Calculated properties

We ran HISS on Ca3Zn2Ga in P4/mmm, no. 123 (ε_biax = +0.5% in the (100) plane) and found that its density of states within about 0.2 eV of the Fermi energy is 0.472 states/eV per atom.

When L12 Ni3Sn is calculated with PBEsol, the min. optical phonon freq. at Γ (imag. as negative) is 147.3 cm^-1.